Simulation summary

At the r²SCAN level, B2 F8 Mg1 (C2/m, monoclinic) shows a phonon-induced slope of E_g(T) at 300 K without thermal expansion of -1.34 meV/K, a band gap ZPR at fixed lattice parameters of -1172 meV and a vibrational correction to the static bandgap at 300 K without lattice expansion of -1427 meV.
According to r²SCAN, P2 S6 Zr1 (P4_2/m, tetragonal) has a temperature coefficient of the band gap at 300 K of -0.44 meV/K, a zero-point renormalisation (ZPR) of E_g of -140 meV, a ΔE_g at 300 K relative to the static-lattice gap of -219 meV, a thermal shift of the energy gap on going from 0 to 300 K of -79 meV and a directionally averaged high-frequency permittivity of 5.60.
According to r²SCAN, Cu3 P1 Se4 (Pmn2_1, orthorhombic) has a temperature coefficient of the band gap at 300 K of -0.17 meV/K, a zero-point renormalisation (ZPR) of E_g of -45 meV, a ΔE_g at 300 K relative to the static-lattice gap of -72 meV, a thermal shift of the energy gap on going from 0 to 300 K of -27 meV and a directionally averaged high-frequency permittivity of 12.50.
According to r²SCAN, hexagonal delafossite CuScO2 has a dE_g/dT due to thermal expansion at 300 K of 0.00 meV/K, a lattice expansion contribution to the zero-point renormalization of the band gap of -1 meV and a band gap shift at 300 K due to zero-point and thermal lattice expansion of 0.00 meV.
According to r²SCAN, InAl3Sb4 (P-43m) has a phonon-induced slope of E_g(T) at 300 K without thermal expansion of -0.35 meV/K, a band gap ZPR at fixed lattice parameters of -41 meV and a vibrational correction to the static bandgap at 300 K without lattice expansion of -120 meV.
At the r²SCAN level, monoclinic Sr2SiO4 shows a dE_g/dT due to thermal expansion at 300 K of -0.26 meV/K, a lattice expansion contribution to the zero-point renormalization of the band gap of -55 meV and a band gap shift at 300 K due to zero-point and thermal lattice expansion of -108 meV.
At the r²SCAN level, S3 Sr1 (P-42_1m, tetragonal) shows a dE_g/dT due to thermal expansion at 300 K of 0.00 meV/K, a lattice expansion contribution to the zero-point renormalization of the band gap of -1 meV and a band gap shift at 300 K due to zero-point and thermal lattice expansion of -1 meV.
According to r²SCAN, Ag3 P11 (Cm, monoclinic) has a dE_g/dT due to thermal expansion at 300 K of 0.04 meV/K, a lattice expansion contribution to the zero-point renormalization of the band gap of 9 meV and a band gap shift at 300 K due to zero-point and thermal lattice expansion of 16 meV.
At the r²SCAN level, CuGa3As2Te2 (P-4m2) shows a temperature coefficient of the band gap at 300 K of -0.27 meV/K, a zero-point renormalisation (ZPR) of E_g of -42 meV, a ΔE_g at 300 K relative to the static-lattice gap of -96 meV, a thermal shift of the energy gap on going from 0 to 300 K of -54 meV and a directionally averaged high-frequency permittivity of 12.20.
According to r²SCAN, tetragonal YSF has a temperature coefficient of the band gap at 300 K of -0.28 meV/K, a zero-point renormalisation (ZPR) of E_g of -149 meV, a ΔE_g at 300 K relative to the static-lattice gap of -189 meV, a thermal shift of the energy gap on going from 0 to 300 K of -40 meV and a directionally averaged high-frequency permittivity of 5.30.
According to r²SCAN, ilmenite ZnSnO3 has a dE_g/dT due to thermal expansion at 300 K of -0.15 meV/K, a lattice expansion contribution to the zero-point renormalization of the band gap of -39 meV and a band gap shift at 300 K due to zero-point and thermal lattice expansion of -65 meV.
At the r²SCAN level, ordered In0.75Al0.25N (Cm, monoclinic) shows a phonon-induced slope of E_g(T) at 300 K without thermal expansion of -0.25 meV/K, a band gap ZPR at fixed lattice parameters of -123 meV and a vibrational correction to the static bandgap at 300 K without lattice expansion of -167 meV.
According to r²SCAN, As2 Ca2 Cd1 (Cmc2_1, orthorhombic) has a phonon-induced slope of E_g(T) at 300 K without thermal expansion of -0.29 meV/K, a band gap ZPR at fixed lattice parameters of -56 meV and a vibrational correction to the static bandgap at 300 K without lattice expansion of -119 meV.
According to r²SCAN, ordered Mg0.5Hg0.5Se0.5S0.5 (R3m, rhombohedral) has a phonon-induced slope of E_g(T) at 300 K without thermal expansion of -0.11 meV/K, a band gap ZPR at fixed lattice parameters of -65 meV and a vibrational correction to the static bandgap at 300 K without lattice expansion of -77 meV.
At the r²SCAN level, ordered Ga0.75Al0.25N (P-43m, cubic) shows a dE_g/dT due to thermal expansion at 300 K of -0.09 meV/K, a lattice expansion contribution to the zero-point renormalization of the band gap of -57 meV and a band gap shift at 300 K due to zero-point and thermal lattice expansion of -68 meV.
According to r²SCAN, Ga2 In6 O8 Pt1 (Fm-3m, cubic) has a phonon-induced slope of E_g(T) at 300 K without thermal expansion of -0.61 meV/K, a band gap ZPR at fixed lattice parameters of -300 meV and a vibrational correction to the static bandgap at 300 K without lattice expansion of -429 meV.